Computed values

compound, space group, observed, theory, formation enthalpy [eV/atom]
TlAgSe, P4/nmm, "TlAgSe (phase not stated): formation enthalpy = -74.3 kJ/mol (298 K, EMF)", r2SCANh, -0.35
Fe2Se3, C2/m, -, r2SCAN, -0.35